Calculated properties

DFT-r2SCAN predicts that UCu2As2 [P-3m1] has a magnetic moment of 0.4 μB per atom.
DFT-r2SCAN predicts that Ti2N2S [Cmc21] (-1% uniaxial strain along [001]) has a computed smallest direct gap of 1.610 eV.
DFT-HSE06 gives cubic Mg4La4CdHg3In4 [P-43m, cubic] (at the lattice parameters of Mg4La4Zn3CdIn4) a bulk modulus of 62 GPa.
DD-RSH-CAM gives rhombohedral GeBr3 [R-3, rhombohedral] (at the lattice parameters of GeI3) a computed smallest direct gap of 5.954 eV.
rev-vdW-DF2 predicts that monoclinic Ga4Se4TeS [C2/m, monoclinic] has a computed band gap of 0.0 eV.
DFT-PBEsol predicts that tetragonal CaAl2Te4 [I422, tetragonal] has a computed band gap of 1.2 eV.
DFT-r2SCAN predicts that rhombohedral PbMoF6 [R-3m, rhombohedral] has a volume of 14 Å³ per atom.
r2SCAN+rVV10 predicts that tetragonal La2AgPtGa4Al8 [I4/mmm, tetragonal] has a density of states within about 0.4 eV of the Fermi level of 0.226 states/eV per atom.
DFT-PBEsol gives rock-salt CaO (uniaxial [110] strain of +2.4%, laterally clamped) an energy relative to the unstrained cell of 5.062 meV/atom and a uniaxial stress, positive in tension of 4.956 GPa.
DFT-PBEsol gives rhombohedral InBN2 [R3m, rhombohedral] a volume of 10 Å³ per atom.
HSE12s predicts that hexagonal MoCo7 [P-6m2, hexagonal] (remark: doubtful: the cell isn't fully relaxed) has a volume of 14 Å³ per atom.
DFT-HSE06 gives monoclinic ordered RuAs1.5P0.5 [Pm, monoclinic] a shortest distance from As to its first shell of neighbours of 2.396 Å and a longest distance from As to its first shell of neighbours of 2.500 Å.
MACE-MPA-0 (machine-learned potential) predicts that tetragonal WAs [P4/nmm, tetragonal] has a formation energy of 0.1 eV per atom.
DFT-HSE06 predicts that cubic Ba3WO6 [Fm-3m, cubic] (at 10 GPa) has a lattice constant a of 8.611 Å, a density of 7.197 g/cm³, a mean distance to the nearest neighbour of 2.177 Å, a shortest distance from W to its first shell of neighbours of 1.893 Å, a longest distance from W to its first shell of neighbours of 1.893 Å and a change in volume of -7.486 %.
DFT-r2SCAN predicts that cubic MgNbCu2 [Fm-3m, cubic] (remark: doubtful) has an elastic constant C44 of 86.83 GPa.
DFT-r2SCAN predicts that stannite Cu2HgSnS4 (at 4 GPa) has an onset of strong absorption (10 per μm) of 1.565 eV, a reflectance at 589 nm of 27.50 %, a refractive index at 589 nm of 2.859, an extinction coefficient at 589 nm of 0.939, a refractive index at 193 nm of 2.215 and an extinction coefficient at 193 nm of 1.534.